First-principles data

At the r2SCAN+rVV10//rev-vdW-DF2 level, the surface reaction MoOF4(ads) + SiH3(ads) → MoOF3(ads) + SiH3F(ads) on Mo(110) (remark: this method puts whole depositions too far uphill) shows a reaction energy with each species adsorbed separately of -0.73 eV.
At the HSE06-D3(BJ)//r2SCAN+rVV10 level, the reaction WF6 → WF5* + F* at a full inhibitor layer of bis(dimethylamino)dimethylsilane (bound by SiMe2(NMe2)2 + H* → SiC4H12N* + C2H7N; 2.1 per nm²) on a-SiO2 slab with 4.1 surface OH per nm² (1.45 nm² supercell) (remark: not checked against measurements; a product has no bond to the surface, and might desorb; a surface atom is drawn up, over an unknown barrier; one patch of a glass that a learned potential made; the slab has a lower form) shows a ΔE, separated reactants → adsorbed products of -0.71 eV.
At the r2SCAN+rVV10 level, the reaction [C4H9S]* + Ru(EtCp)2 → EtCp* + [C4H9S]Ru(EtCp) (Ru(EtCp)2 = bis(ethylcyclopentadienyl)ruthenium) at a full inhibitor layer of butanethiol (bound by BuSH + OH* → C4H9S* + H2O; 2.7 per nm²), less one molecule per cell, on a-TiO2 slab with 4.1 surface OH per nm² (1.46 nm² supercell) (remark: not checked against measurements; one patch of a glass that a learned potential made) shows a reaction energy from the separated reactants to the separated products of 1.50 eV.
According to RPBE//rev-vdW-DF2, *CHCCHCCHCHO + *O → *CHCCHCCHCO + *OH on Ru(0001) (remark: not checked against measurements) has a reaction energy with each species adsorbed separately of 0.23 eV.